Within r2SCAN+rVV10, F$_{5}$RbSi (P2$_{1}$, No. 4) is found to have a net magnetic moment μ of 0.00 μB/atom.
Within r2SCAN, DySF (P4/nmm) (remark: 4f moments left out) is found to have a net magnetic moment μ of 0.00 μB/atom.
Within r2SCAN+rVV10, GaGdIn$_{6}$Se$_{20}$ (P2$_{1}$, No. 4) (remark: the magnetic order is undecided) is found to have a net magnetic moment μ of 0.25 μB/atom.
IrLaO$_{3}$ (Pnma, No. 62) was studied in r2SCAN+rVV10, where its net magnetic moment μ equals 0.00 μB/atom.